Simulation summary

Compound  Space group  System  Method  Theoretical Eg [eV]
MgCd2SSe2  Cmc21  (010) facet, 3.6 Å film  HISS  3.60